| Formula | Symmetry | Case | Functional | Remark | ΔE$_f$ [eV/atom] |
|---|---|---|---|---|---|
| MoWSiGe$_3$ | Cm | m/n superlattice, m = 2, n = 2 | DFT-LDA | doubtful: it includes the strain energy of another functional's geometry | -0.21 |
| CsAgCdSe$_2$ | I$\bar{4}$m2 | - | GGA-PBEsol | - | -0.68 |
| CoPdPt$_6$Si$_4$ | Pm | - | HSE | - | -0.70 |
| SrAuBi | P6$_3$mc | - | WC | doubtful: it includes the strain energy of another functional's geometry | -0.74 |
| Ba$_2$Sr$_2$AgAuO$_4$F$_2$ | Cm | m/n superlattice, m = 2, n = 2 | SevenNet-l3i5 (machine-learned potential) | - | -2.34 |
| In$_2$SeS | Pmn2$_1$ | m/n superlattice, m = 2, n = 2 | GGA-PBEsol | doubtful: it relaxed to a cell whose proportions differ from the given one's by over 8% | -0.50 |
| Zr$_2$Fe$_7$ | C2/m | - | r²SCAN | doubtful: it includes the strain energy of another functional's geometry | -0.09 |
| YSn | Cmcm | - | AM05 | doubtful: it includes the strain energy of another functional's geometry | -0.82 |
| Hf$_4$ZnSn | P4/nmm | m/n superlattice, m = 2, n = 2 | vdW-DF3-opt1 | - | -0.21 |
| Pb$_2$Sn$_4$S$_4$TeSe | Cm | m/n superlattice, m = 2, n = 2 | DFT-LDA | doubtful: it includes the strain energy of another functional's geometry | -0.47 |
| NaAgCdSeS | P3m1 | m/n superlattice, m = 1, n = 1 | WC | - | -0.57 |
| VMo2 | P-3m1 | - | r²SCAN | - | -0.12 |
| CoNiPt$_2$ | Pmmm | m/n superlattice, m = 4, n = 4 | PET-OMat-S (machine-learned potential) | - | -0.10 |
| IrRuO$_4$ | P2$_1$/c | m/n superlattice, m = 1, n = 1 | SevenNet-l3i5 (machine-learned potential) | - | -0.82 |
| D019 Ti$_3$Sn | - | - | r²SCAN | - | -0.33 |
| La2SeSF2 | P4mm | 1 + 1 superlattice | r²SCAN | - | -3.41 |